Simulation summary

Crystal & System & Theory & Remark & ε(+2/+1) − E$_{VBM}$, 4H-SiC [eV] \\
\hline
interstitial C near the interface of nitrided SiO2 on the polar faces of 4H-SiC & 2.2 Å into the amorphous SiO2 from interface 2, the C face, (000-1), of 4H-SiC against nitrided SiO2, bonded to 1 O + 1 Si at charge +2, bonded to 1 O + 2 Si at charge -2 & HISS & one site in one model; a metastable level in HSE06; includes a wider rearrangement of the stack; not converged with the cell's size; the same calculation in HSE06 missed its lab check & 1.85 \\